Relaxed structures from a DFT study of these cases:
- atomic S on the Si-terminated NbSi2(10-12) surface; 1.0 S atoms/nm²
- subsurface interstitial S under the Si-terminated NbSi2(10-12) surface; 1.0 S atoms/nm²
- inward diffusion of S at the Si-terminated NbSi2(10-12) surface; 1.0 S atoms/nm²
- outward diffusion of S at the Si-terminated NbSi2(10-12) surface; 1.0 S atoms/nm²
- the transition state for diffusion of S into the Si-terminated NbSi2(10-12) surface; 1.0 S atoms/nm²

They can include metastable forms, forms that only their symmetry keeps from distorting, and reference structures, such as a clean host or a free molecule. Many lattices were held, and may come from another functional. Learned potentials proposed many of the starting structures, and made any amorphous part.

A slab (24 Nb, 1 S and 52 Si atoms), relaxed in rev-vdW-DF2 with the first 24 atoms held:
77
Lattice="9.6135 0 0 0 10.6258 0 0 0 23.9" pbc="T T F"
Si 1.15 6.619 5.537
Si 5.957 6.619 5.537
Si 3.553 10.208 5.5
Si 8.36 10.208 5.5
Si 2.403 2.51 5.987
Si 7.21 2.51 5.987
Si 3.657 5.579 6.362
Si 8.464 5.579 6.362
Nb 1.202 9.098 6.381
Nb 6.008 9.098 6.381
Nb 0 1.47 6.812
Nb 4.807 1.47 6.812
Nb 1.202 4.468 7.243
Nb 6.008 4.468 7.243
Si 3.657 7.987 7.262
Si 8.464 7.987 7.262
Si 2.403 0.43 7.637
Si 7.21 0.43 7.637
Si 3.553 3.358 8.124
Si 8.36 3.358 8.124
Si 1.15 6.947 8.087
Si 5.957 6.947 8.087
Si 0 9.874 8.573
Si 4.807 9.874 8.573
Si 6.091 2.293 8.928
Si 1.267 2.201 8.958
Nb 3.601 5.825 9.016
Nb 8.369 5.865 8.987
Nb 7.209 8.843 9.423
Nb 2.387 8.874 9.401
Si 0.757 4.477 9.682
Si 6.126 4.786 9.841
Nb 3.57 1.16 9.866
Nb 8.392 1.2 9.863
Si 4.891 7.845 10.181
Si 0.009 7.811 10.25
Si 4.061 3.551 10.466
Si 1.107 0.104 10.777
Si 5.947 0.1 10.753
Si 8.304 3.681 10.815
S 2.416 4.921 11.205
Si 7.214 6.637 11.212
Si 2.774 7.174 11.214
Nb 1.18 2.611 11.61
Nb 6.044 2.578 11.632
Si 3.664 9.744 11.621
Si 8.439 9.693 11.59
Nb 4.809 5.641 12.024
Nb 0.015 5.632 12.053
Nb 5.98 8.576 12.448
Si 3.639 1.519 12.5
Si 8.471 1.468 12.483
Nb 1.135 8.588 12.49
Si 7.17 4.586 12.887
Si 8.313 7.471 13.337
Si 1.154 0.412 13.372
Si 5.951 0.393 13.392
Si 1.915 4.475 13.466
Si 3.53 7.439 13.477
Si 4.76 3.351 13.878
Si 9.521 3.223 13.983
Nb 3.569 9.929 14.198
Nb 8.373 9.933 14.176
Si 5.991 6.508 14.365
Si 1.129 6.591 14.485
Nb 2.383 2.272 14.643
Nb 7.174 2.325 14.571
Nb 8.398 5.319 15.003
Nb 3.615 5.349 15.06
Si 6.015 8.992 15.084
Si 1.173 9.056 15.137
Si 0.07 1.214 15.445
Si 4.859 1.317 15.386
Si 5.997 4.418 15.744
Si 8.671 7.771 15.744
Si 3.992 7.783 15.83
Si 1.144 4.4 15.897

A slab (24 Nb, 1 S and 52 Si atoms), relaxed in rev-vdW-DF2 with the first 24 atoms held:
77
Lattice="9.6135 0 0 0 10.6258 0 0 0 23.9" pbc="T T F"
Si 1.15 6.619 5.537
Si 5.957 6.619 5.537
Si 3.553 10.208 5.5
Si 8.36 10.208 5.5
Si 2.403 2.51 5.987
Si 7.21 2.51 5.987
Si 3.657 5.579 6.362
Si 8.464 5.579 6.362
Nb 1.202 9.098 6.381
Nb 6.008 9.098 6.381
Nb 0 1.47 6.812
Nb 4.807 1.47 6.812
Nb 1.202 4.468 7.243
Nb 6.008 4.468 7.243
Si 3.657 7.987 7.262
Si 8.464 7.987 7.262
Si 2.403 0.43 7.637
Si 7.21 0.43 7.637
Si 3.553 3.358 8.124
Si 8.36 3.358 8.124
Si 1.15 6.947 8.087
Si 5.957 6.947 8.087
Si 0 9.874 8.573
Si 4.807 9.874 8.573
Si 1.252 2.303 8.938
Si 6.063 2.302 8.926
Nb 3.594 5.831 8.987
Nb 8.396 5.832 8.986
Nb 2.39 8.837 9.408
Nb 7.197 8.824 9.42
Nb 3.601 1.189 9.835
Si 1.232 4.728 9.806
Si 6.059 4.728 9.827
Nb 8.402 1.202 9.857
Si 4.793 7.811 10.211
Si 9.596 7.811 10.217
Si 3.61 3.661 10.595
Si 1.141 0.113 10.683
Si 5.941 0.094 10.734
Si 8.356 3.692 10.699
Si 2.364 6.685 11.099
Si 7.187 6.621 11.159
Nb 1.241 2.631 11.608
Nb 6.003 2.585 11.558
Si 3.647 9.691 11.575
Si 8.447 9.682 11.576
Nb 0.02 5.59 11.989
Nb 4.751 5.585 11.98
Si 3.688 1.448 12.445
Nb 1.166 8.571 12.423
Nb 5.984 8.561 12.406
Si 8.43 1.449 12.479
S 2.401 4.626 12.708
Si 7.167 4.567 12.799
Si 1.113 0.438 13.182
Si 3.544 7.519 13.222
Si 8.321 7.462 13.287
Si 5.995 0.369 13.395
Si 9.525 3.366 13.676
Si 4.797 3.287 13.815
Nb 8.436 9.902 14.177
Nb 3.524 9.953 14.193
Si 1.104 6.477 14.341
Si 5.984 6.508 14.296
Nb 2.385 2.328 14.519
Nb 7.159 2.399 14.525
Nb 3.553 5.308 14.804
Nb 8.382 5.294 14.956
Si 1.211 8.758 15.085
Si 5.974 8.962 15.054
Si 4.87 1.343 15.359
Si 0.984 0.448 15.564
Si 3.744 7.728 15.65
Si 5.911 4.466 15.683
Si 8.634 7.706 15.724
Si 1.268 4.435 15.761
Si 9.415 2.54 15.922

A slab (24 Nb, 1 S and 52 Si atoms), relaxed in rev-vdW-DF2 with the first 24 atoms held:
77
Lattice="9.6135 0 0 0 10.6258 0 0 0 23.9" pbc="T T F"
Si 1.15 6.619 5.537
Si 5.957 6.619 5.537
Si 3.553 10.208 5.5
Si 8.36 10.208 5.5
Si 2.403 2.51 5.987
Si 7.21 2.51 5.987
Si 3.657 5.579 6.362
Si 8.464 5.579 6.362
Nb 1.202 9.098 6.381
Nb 6.008 9.098 6.381
Nb 0 1.47 6.812
Nb 4.807 1.47 6.812
Nb 1.202 4.468 7.243
Nb 6.008 4.468 7.243
Si 3.657 7.987 7.262
Si 8.464 7.987 7.262
Si 2.403 0.43 7.637
Si 7.21 0.43 7.637
Si 3.553 3.358 8.124
Si 8.36 3.358 8.124
Si 1.15 6.947 8.087
Si 5.957 6.947 8.087
Si 0 9.874 8.573
Si 4.807 9.874 8.573
Si 1.249 2.302 8.941
Si 6.06 2.304 8.929
Nb 3.594 5.833 8.985
Nb 8.401 5.833 8.982
Nb 2.385 8.834 9.41
Nb 7.196 8.824 9.414
Nb 3.6 1.195 9.835
Nb 8.398 1.204 9.839
Si 1.237 4.725 9.816
Si 6.065 4.726 9.829
Si 4.797 7.802 10.211
Si 9.597 7.811 10.229
Si 3.602 3.668 10.6
Si 1.135 0.117 10.724
Si 5.945 0.096 10.732
Si 8.368 3.7 10.71
Si 2.364 6.686 11.102
Si 7.2 6.607 11.166
Nb 1.233 2.638 11.598
Nb 6.006 2.589 11.559
Si 3.653 9.681 11.55
Si 8.443 9.7 11.564
Nb 0.036 5.596 11.997
Nb 4.764 5.586 11.974
Si 3.682 1.439 12.441
Si 8.446 1.49 12.433
Nb 1.155 8.586 12.443
Nb 5.987 8.555 12.396
S 2.396 4.593 12.734
Si 7.191 4.556 12.81
Si 3.516 7.484 13.233
Si 1.159 0.411 13.276
Si 8.342 7.453 13.281
Si 5.97 0.382 13.37
Si 4.828 3.275 13.832
Si 9.559 3.328 13.847
Nb 8.373 9.911 14.15
Nb 3.548 9.926 14.154
Si 5.961 6.487 14.286
Nb 2.386 2.339 14.456
Nb 7.201 2.333 14.54
Si 1.147 6.597 14.481
Nb 3.564 5.289 14.817
Nb 8.398 5.323 14.956
Si 5.98 8.937 15.028
Si 1.151 9.004 15.117
Si 0.038 1.279 15.294
Si 4.844 1.32 15.382
Si 3.844 7.704 15.638
Si 1.161 4.424 15.695
Si 5.955 4.435 15.681
Si 8.638 7.751 15.713
Si 2.102 0.315 16.372
